At the r2SCAN meta-GGA level, a Zn atom (bonded to 4 O at 1.91 to 2.09 Å) in non-crystalline InGaZnO4 formed by cooling at 270 kelvin per picosecond (defect-free quenched configuration #5) (remark: such values missed their lab check; a learned potential made the glass) shows an electric quadrupole interaction constant C_Q(⁶⁷Zn) of 24.6 MHz and an asymmetry η_Q of the quadrupole coupling tensor of 0.55.
According to r2SCAN meta-GGA, tetragonal (P42/nmc) Hf0.5Zr0.5O2 (clamped to the polar phase's (011) plane at -3% biaxial strain, in its own lowest orientation, one quasi-random Hf16Zr16O64 cell) (remark: the same calculation in r2SCAN+rVV10 missed its lab check; the tetragonal cell is distorted, and is tetragonal only on average) has a direction-averaged clamped-strain static permittivity of 19.1, a zero-frequency out-of-plane permittivity, strain-clamped, with the fourfold axis roughly 45° from the film normal of 15.0, a smallest principal component of the clamped static dielectric tensor of 13.9, an intermediate principal static κ at fixed strain of 20.6 and a maximum principal value of the clamped static dielectric tensor (constant strain) of 22.8.
At the ωB97M-V//ωB97X-D3(BJ) level, the SH⁻ + Se(SH) fragmentation channel in DEA to gaseous Se(SH)2 (remark: not checked against measurements) shows a thermochemical threshold at 0 K of -0.13 eV.
At the HSE06 on r2SCAN geometries level, an O atom (bonded to 2 Ga and 1 Zn; 3.02 Å from the defect) at an O vacancy holding one H (charge -1; as H on metal; the missing O was bonded to 2 In and 2 Zn; nearest metals Zn at 1.5 Å, Zn at 2.1 Å, In at 2.5 Å, In at 2.5 Å and In at 2.9 Å) in amorphous InGaZnO_x (In/Ga/Zn molar ratio 2/1/1) (remark: such values missed their lab check; a learned potential made the glass; it may ionize in a larger cell; metals trap two of the electrons, and in HSE06 such forms are almost never as stable as charge +1; includes a lasting rearrangement of the glass) shows a C_Q(¹⁷O) of 2.85 MHz.
At the PW6B95-D3(BJ)//ωB97X-D3(BJ) level, the gas-phase ligand exchange CrO2Cl2 + Si2H6 → CrH(O)2Cl + SiH3SiH2Cl (remark: not checked against measurements; a species has a lower, rearranged form) shows a 298 K reaction enthalpy of 4.1 kJ mol⁻¹.
According to r2SCAN+rVV10 with PBEsol's Born charges and ε∞, rock-salt MgO with 1 Be for Mg in 16 formula units ((111) film at 0% biaxial strain, space group R3m, pseudocubic axes a ≤ b ≤ c, single domain at 0 K and fixed strain) (remark: not checked against measurements; r2SCAN+rVV10 misses the rise in permittivity seen in real (Be,Mg)O films) has a large-signal out-of-plane permittivity over ±1 MV/cm of 9.67, a polarisation response to a 1 MV/cm field normal to the film, in the less polarisable sense of 0.77 μC/cm² and an electrostatic energy density stored at 1 MV/cm in the dielectrically stiffer direction along the film normal of 0.38 J/cm³.
At the RPBE//rev-vdW-DF2 level, MoF2* → MoF* + F* on Mo(110) precovered with 6.2 I/nm² (surface cell area 1.12 nm²) (remark: this method puts whole depositions too far uphill) shows a reaction energy for separately adsorbed reactants and products of -0.12 eV.
According to HSE06 hybrid DFT, Ta on Mo's site beside O on S's site in free-standing monolayer 2H-MoS2 (remark: such sites, shapes and spins missed their lab check) has a distance from Ta to the nearest O atom, charge state q = +1 of 2.01 Å, a Bader charge of the Ta atom in charge state +1 of 2.06 e, a distance from O to the nearest Ta atom, charge state q = +1 of 2.01 Å, a Bader charge of the O atom in charge state +1 of -1.14 e, a total spin magnetization for charge state 0 of 1 μ_B and a distance from Ta to the nearest O atom, charge state q = 0 of 2.00 Å.
At the HSE06 on r2SCAN+rVV10 geometries level, monoclinic (P21/c) Hf0.5Zr0.5O2 with Y on 6.25% of cation sites and F on 3.12% of anion sites (zero stress, one Hf15Zr15Y2O62F2 special quasirandom structure (SQS)) (remark: not checked against measurements) shows a highest occupied level relative to that of the polar Pca2_1 phase, aligned at the anions of 0.00 eV and a ΔE_C relative to the polar Pca21 phase (aligned at the anions) of -0.24 eV.
According to PW6B95-D3(BJ)//ωB97X-D3(BJ), gas-phase H2O oxidative addition at the iridium center of [Ir(acac)(CO)] affording [IrH(acac)(OH)(CO)] (acac: acetylacetonate) (remark: the same calculation in ωB97M-V missed its lab check on transition metals' reaction enthalpies) has a 298 K reaction enthalpy of -107.7 kJ mol⁻¹.
At the PBEsol on r2SCAN geometries level, Mn_Ta in TaC (Fm-3m) (rich conditions defined by equilibrium with the elemental solids or by vacancy formation energies falling to zero, other intermetallic or compound phases disregarded) (remark: not checked against measurements) shows a dissolution energy of Mn from bulk Mn (Ta-rich) of 1.57 eV and a dissolution energy of Mn from bulk Mn (C-rich) of 1.14 eV.
According to r2SCAN-D4//ωB97X-D3(BJ), the gas-phase dissociation CoCl2(PH3) → CoCl(PH3) + Cl (remark: not checked against measurements) has a bond dissociation energy D_0 of 3.39 eV.
At the HSE06 hybrid DFT level, Se_C in cubic diamond (C) (zero net charge) (remark: from a small supercell, whose images affect the defect strongly; rough, as it relaxed to another structure than r2SCAN's; that move may be an artifact of one k-point; rough, as its distortion may be an artifact of one k-point) shows an interatomic separation r(Se-C) for the 2 C atoms closest to Se of 1.80 Å, a 3rd shortest Se–C interatomic distance of 1.85 Å and a 4th shortest Se–C interatomic distance of 1.87 Å.
At the transition-state theory on r2SCAN+rVV10 level, the reaction OctSH → C8H17S* + H* (by S-H scission, opening one of the surface's Si-O bonds; OctSH = 1-octanethiol) on methylated amorphous SiO2 with 2.8 × 10¹⁴ Si-CH3/cm² and 1.4 × 10¹⁴ OH/cm² (SiOCH model) (2.90 nm² surface unit cell, gas-phase pressure of 10 Pa) (remark: this method missed its lab check on sticking probabilities; one patch of a glass that a learned potential made; the slab may have a lower form) shows an E_a(from adsorbed state, 250 °C) in the Arrhenius rate law of 1.37 eV, a log10 of the prefactor of the reaction from the adsorbed state in s⁻¹ at 250 °C of 12.4, a common logarithm of the forward reaction rate coefficient (per second, from the adsorbed state) at 250 °C of -0.8, a log10(k_−1/s⁻¹) for the reverse step at 250 °C of 3.2 and a log10(forward TOF / s⁻¹) at 250 °C, without the back reaction of -7.9.
At the rev-vdW-DF2 level, the reaction Rh(EtCp)(cod)(g) + 81/2 H2O2(g) → Rh(s) + 15 CO2(g) + 51 H2O(g) (cod: 1,5-cyclooctadiene) (remark: this method missed its lab check, putting depositions too far uphill) shows a ΔE_rxn (electronic) of -124.59 eV, a reaction free energy ΔG(T = 200 °C, p_i = 1 bar for each gas) of -141.56 eV, a reaction free energy ΔG(T = 300 °C, p_i = 1 bar for each gas) of -144.91 eV and a reaction free energy ΔG(T = 400 °C, p_i = 1 bar for each gas) of -148.17 eV.
At the HSE06 ΔSCF on r2SCAN geometries level, an In atom (with a share of the trapped electrons; neighbours O at 2.13, 2.21, 2.27 and 2.27 Å; nearest metal In at 2.72 Å; 5.64 Å from the defect) at interstitial H (charge -1; as a hydroxyl; nearest metals In at 2.6 Å, In at 2.6 Å, In at 2.6 Å, In at 2.8 Å and In at 3.1 Å) in non-crystalline In-Ga oxide of metal composition In:Ga = 3:1 (remark: not checked against measurements; a learned potential made the glass; it may ionize in a larger cell; metals trap two of the electrons, and in HSE06 such forms are almost never as stable as charge +1; includes a lasting rearrangement of the glass; without the cell's charged background, about 0.2 eV higher per unit of positive charge) shows an In 3d BE shift vs. mean In BE of the defect-free film of -0.94 eV.
At the DD-r2SCAN level, a Va_Si-H_i pair in zircon (ZrSiO4) (energetically preferred configuration in each charge state) (remark: not checked against measurements) shows a V_rel (q = -3, E_F = VBM) of 9.2 Å^3, a relaxation volume of the defect with charge -3, electron chemical potential at the CBM of -3.7 Å^3, a dE_f/dε_∥ ((001) biaxial strain, tension positive, charge state -3, E_F = E_VBM) of -108 meV/%, a minimum ∂E_form/∂ε over orientations, uniaxial tension along [100] with lateral relaxation, charge state -3, Fermi level at E_v of -64 meV/% and a strain coefficient of the formation energy (tension positive) for uniaxial loading along [100] with free lateral relaxation, most positive over orientations, charge -3, Fermi level at E_V of -39 meV/%.
At the DFT-LDA level, zinc blende Al0.67Sc0.33N doped with Ge on 18.8% of cation sites, charge-compensated by cation vacancies on 6.25% of cation sites (zero stress, one Al20Sc16Ge9N48 special quasirandom structure (SQS)) (remark: the same calculation in HSE06 missed its lab check) shows a calculated bandgap (counting any defect levels) of 1.61 eV.
According to B3LYP-D4/C-PCM, the transition state in the aqueous cleavage of the Al-O bond of Al(OH)2(H2O)-OAl(OH)2(H2O) (a cluster model of Al2O3) by water (helped by NH3) (3 further explicit waters, etchant at 1 mol/L, hydrolysis; at this point: Al-O breaks) has an Al-O bond distance (bond to the leaving group) of 2.610 Å and a magnitude of the imaginary vibrational frequency of 115 cm-1.
According to transition-state theory on rev-vdW-DF2//r2SCAN+rVV10, the reaction O-H* + Si2H6 → O-SiH2(SiH3)* + H2 on amorphous Al2O3 with 7.2 OH per nm² (1.11 nm² cell, gas at 10 Pa) (remark: this method missed its lab check on sticking probabilities; includes a surface proton's move; one patch of a glass that a learned potential made; the slab has a lower form; with estimated vibrations) has a log10 of the net turnover frequency in s⁻¹ at 150 °C, neglecting competing reactions of -5.6, a log10 of the net turnover frequency in s⁻¹ at 250 °C, neglecting competing reactions of -4.7, a log10 of the net turnover frequency in s⁻¹ at 350 °C, neglecting competing reactions of -4.0 and a log10 of the net turnover frequency in s⁻¹ at 450 °C, neglecting competing reactions of -3.5.
At the LAK on r2SCAN geometries level, an H atom (neighbours Ga at 1.55 Å (which has 3 O), In at 1.92 Å (4 O); nearest O at 2.26 and 2.44 Å) at interstitial H (charge -1; as H on metal; nearest metals Ga at 1.5 Å, In at 1.9 Å, In at 3.1 Å, Ga at 3.2 Å and Ga at 3.2 Å) in non-crystalline In-Ga oxide of metal composition In:Ga = 1:1 (remark: such values missed their lab check, which had only other elements; a learned potential made the glass; usually not the lowest form at this charge) shows a C_Q(²H) of 0.109 MHz and an asymmetry η_Q of the quadrupole coupling tensor of 0.14.
At the ωB97X-D3(BJ) level, gaseous SiMe2F2⁺ (doublet, cation of: difluorodimethylsilane) shows a net Hirshfeld charge on the Si atom of 0.69 e, a lowest Hirshfeld charge on a single methyl ligand of 0.16 e, a most positive Hirshfeld partial charge among the CH3 ligands of 0.38 e, a Hirshfeld atomic charge of each F of -0.12 e, a net Hirshfeld spin population at the Si site of 0.17 and a minimum Hirshfeld spin population on a single methyl ligand of 0.13.
According to HSE06 on r2SCAN+rVV10 geometries, monoclinic (P21/c) HfO2 with Sm on 6.25% of the cation sites and compensating vacancies on 1.56% of the O sites (stress-free, one quasi-random Hf30Sm2O63 cell) (remark: not checked against measurements; 4f levels left out) has a highest occupied level relative to that of the polar Pca2_1 phase, aligned at the anions of 0.05 eV and a ΔE_C relative to the polar Pca21 phase (aligned at the anions) of 0.63 eV.
At the transition-state theory on optB88-vdW//r2SCAN+rVV10 (no better than guessing on published processes) level, the initial uptake of bis(cyclopentadienyl)ruthenium after the inhibitor pyridine (100 Pa; a full layer wherever it stays) on clean TiN(100) versus NH2/NH-terminated amorphous Si3N4 (4.3 and 4.3 nm⁻², respectively) (p_precursor = 10 Pa) (remark: r2SCAN+rVV10 missed its lab check on sticking probabilities; first steps on ideal surfaces, not a film's selectivity; one patch of a glass that a learned potential made; the slab has a lower form; this approach missed its lab check on selectivity; uptake on TiN(100) may be too low) shows a log10 of the uptake rate on TiN(100) over that on Si3N4 at 150 °C of -22.4, a log10 of the uptake rate on TiN(100) over that on Si3N4 at 250 °C of -17.9 and a log10 of the uptake rate on TiN(100) over that on Si3N4 at 350 °C of -14.9.